DFT results

We ran HSE06+SOC on free carriers (electrons) in lithium tantalate (LiTaO3) (P-1, no. 2) and found that its thermoelectric power at 600 K and a carrier density of 1e+18 cm⁻³ is -831 μV K⁻¹, its thermoelectric power at 600 K and a carrier density of 1e+19 cm⁻³ is -632 μV K⁻¹, its thermoelectric power at 600 K and a carrier density of 1e+20 cm⁻³ is -434 μV K⁻¹ and its thermoelectric power at 600 K and a carrier density of 1e+21 cm⁻³ is -235 μV K⁻¹. When p-type transport in La3WN5 (I4/mcm, no. 140) is calculated with HSE06+SOC, the thermoelectric power at 600 K and a carrier density of 1e+18 cm⁻³ is 742 μV K⁻¹, the thermoelectric power at 600 K and a carrier density of 1e+19 cm⁻³ is 544 μV K⁻¹, the thermoelectric power at 600 K and a carrier density of 1e+20 cm⁻³ is 346 μV K⁻¹ and the thermoelectric power at 600 K and a carrier density of 1e+21 cm⁻³ is 155 μV K⁻¹. When holes in KH4C2PO6 (P21) is calculated with HSE06+SOC (remark: The holes are so heavy that they may hop rather than move in bands, which the calculation assumes), the thermoelectric power at 600 K and a carrier density of 1e+18 cm⁻³ is 803 μV K⁻¹, the thermoelectric power at 600 K and a carrier density of 1e+19 cm⁻³ is 605 μV K⁻¹, the thermoelectric power at 600 K and a carrier density of 1e+20 cm⁻³ is 406 μV K⁻¹ and the thermoelectric power at 600 K and a carrier density of 1e+21 cm⁻³ is 206 μV K⁻¹. When free carriers (electrons) in La3SbO7 (Cmcm, no. 63) is calculated with HSE06+SOC, the thermoelectric power at 600 K and a carrier density of 1e+18 cm⁻³ is -519 μV K⁻¹, the thermoelectric power at 600 K and a carrier density of 1e+19 cm⁻³ is -323 μV K⁻¹, the thermoelectric power at 600 K and a carrier density of 1e+20 cm⁻³ is -144 μV K⁻¹ and the thermoelectric power at 600 K and a carrier density of 1e+21 cm⁻³ is -39 μV K⁻¹. When p-type transport in Ag2MgScF7 (Imm2, no. 44) is calculated with HSE06+SOC (remark: The holes are so heavy that they may hop rather than move in bands, which the calculation assumes), the thermoelectric power at 600 K and a carrier density of 1e+18 cm⁻³ is 816 μV K⁻¹, the thermoelectric power at 600 K and a carrier density of 1e+19 cm⁻³ is 618 μV K⁻¹, the thermoelectric power at 600 K and a carrier density of 1e+20 cm⁻³ is 419 μV K⁻¹ and the thermoelectric power at 600 K and a carrier density of 1e+21 cm⁻³ is 217 μV K⁻¹. We ran HSE06+SOC on free carriers (electrons) in Sr3InP3 (Pnma, no. 62) and found that its thermoelectric power at 600 K and a carrier density of 1e+18 cm⁻³ is -525 μV K⁻¹, its thermoelectric power at 600 K and a carrier density of 1e+19 cm⁻³ is -330 μV K⁻¹ and its thermoelectric power at 600 K and a carrier density of 1e+20 cm⁻³ is -152 μV K⁻¹. We ran r²SCAN+SOC on holes in Na2Te (Fm-3m) and found that its thermoelectric power at 600 K and a carrier density of 1e+18 cm⁻³ is 734 μV K⁻¹, its thermoelectric power at 600 K and a carrier density of 1e+19 cm⁻³ is 536 μV K⁻¹, its thermoelectric power at 600 K and a carrier density of 1e+20 cm⁻³ is 340 μV K⁻¹ and its thermoelectric power at 600 K and a carrier density of 1e+21 cm⁻³ is 161 μV K⁻¹. We ran HSE06+SOC on p-type transport in BWO (Bi2WO6) (C2/m, no. 12) and found that its thermoelectric power at 600 K and a carrier density of 1e+18 cm⁻³ is 738 μV K⁻¹, its thermoelectric power at 600 K and a carrier density of 1e+19 cm⁻³ is 539 μV K⁻¹, its thermoelectric power at 600 K and a carrier density of 1e+20 cm⁻³ is 341 μV K⁻¹ and its thermoelectric power at 600 K and a carrier density of 1e+21 cm⁻³ is 147 μV K⁻¹. We ran r²SCAN+SOC on p-type transport in Sr2GeF8 (C2/m, no. 12) and found that its thermoelectric power at 600 K and a carrier density of 1e+18 cm⁻³ is 777 μV K⁻¹, its thermoelectric power at 600 K and a carrier density of 1e+19 cm⁻³ is 578 μV K⁻¹, its thermoelectric power at 600 K and a carrier density of 1e+20 cm⁻³ is 380 μV K⁻¹ and its thermoelectric power at 600 K and a carrier density of 1e+21 cm⁻³ is 180 μV K⁻¹. We ran r²SCAN+SOC on p-type transport in bismuth scandate (BiScO3) (R3c, no. 161) and found that its thermoelectric power at 600 K and a carrier density of 1e+18 cm⁻³ is 869 μV K⁻¹, its thermoelectric power at 600 K and a carrier density of 1e+19 cm⁻³ is 671 μV K⁻¹, its thermoelectric power at 600 K and a carrier density of 1e+20 cm⁻³ is 472 μV K⁻¹ and its thermoelectric power at 600 K and a carrier density of 1e+21 cm⁻³ is 273 μV K⁻¹. We ran r²SCAN+SOC on electrons in Sr2MgBiP (Cmc21) (remark: The undoped crystal's own electrons and holes change the coefficient by 10 μV/K or more up to 10¹⁸ per cm³ at 900 K, and the second set's often at heavier doping and lower temperature too. Those values hang on the gap, and on giving electrons and holes the same relaxation time. r2SCAN usually makes a gap too narrow. HSE06 gives these bands a gap of 0.95 eV) and found that its thermoelectric power at 600 K and a carrier density of 1e+18 cm⁻³ is -488 μV K⁻¹, its thermoelectric power at 600 K and a carrier density of 1e+19 cm⁻³ is -293 μV K⁻¹, its thermoelectric power at 600 K and a carrier density of 1e+20 cm⁻³ is -124 μV K⁻¹ and its thermoelectric power at 600 K and a carrier density of 1e+21 cm⁻³ is -49 μV K⁻¹. When p-type transport in CuMg2AlSe4 (I-42m, no. 121) is calculated with r²SCAN+SOC, the thermoelectric power at 600 K and a carrier density of 1e+18 cm⁻³ is 818 μV K⁻¹, the thermoelectric power at 600 K and a carrier density of 1e+19 cm⁻³ is 620 μV K⁻¹, the thermoelectric power at 600 K and a carrier density of 1e+20 cm⁻³ is 423 μV K⁻¹ and the thermoelectric power at 600 K and a carrier density of 1e+21 cm⁻³ is 235 μV K⁻¹. We ran HSE06+SOC on electrons in BaHBr (P4/nmm) and found that its thermoelectric power at 600 K and a carrier density of 1e+18 cm⁻³ is -500 μV K⁻¹, its thermoelectric power at 600 K and a carrier density of 1e+19 cm⁻³ is -304 μV K⁻¹ and its thermoelectric power at 600 K and a carrier density of 1e+20 cm⁻³ is -129 μV K⁻¹. We ran r²SCAN+SOC on electrons in Cs2LiScCl6 (R-3m) (remark: The electrons are so heavy that they may hop rather than move in bands, which the calculation assumes) and found that its thermoelectric power at 600 K and a carrier density of 1e+18 cm⁻³ is -794 μV K⁻¹, its thermoelectric power at 600 K and a carrier density of 1e+19 cm⁻³ is -595 μV K⁻¹, its thermoelectric power at 600 K and a carrier density of 1e+20 cm⁻³ is -396 μV K⁻¹ and its thermoelectric power at 600 K and a carrier density of 1e+21 cm⁻³ is -195 μV K⁻¹. When free carriers (electrons) in C14H18CdO12S2 (P-1, no. 2) is calculated with r²SCAN+SOC, the thermoelectric power at 600 K and a carrier density of 1e+18 cm⁻³ is -699 μV K⁻¹, the thermoelectric power at 600 K and a carrier density of 1e+19 cm⁻³ is -500 μV K⁻¹, the thermoelectric power at 600 K and a carrier density of 1e+20 cm⁻³ is -302 μV K⁻¹ and the thermoelectric power at 600 K and a carrier density of 1e+21 cm⁻³ is -102 μV K⁻¹. When p-type transport in double perovskite NaLaMgTeO6 is calculated with r²SCAN+SOC, the thermoelectric power at 600 K and a carrier density of 1e+18 cm⁻³ is 806 μV K⁻¹, the thermoelectric power at 600 K and a carrier density of 1e+19 cm⁻³ is 607 μV K⁻¹, the thermoelectric power at 600 K and a carrier density of 1e+20 cm⁻³ is 409 μV K⁻¹ and the thermoelectric power at 600 K and a carrier density of 1e+21 cm⁻³ is 216 μV K⁻¹.